HSE03 run on In4Al3GaSe12 [R3], neutral In vacancy (site 3 of 4), 40-atom cell finished: calculated energy of the lowest unoccupied state relative to the highest occupied state = 0.165 eV
r²SCAN run on WMo7N8 [Pmm2] finished: ΔHf = -0.49 eV per atom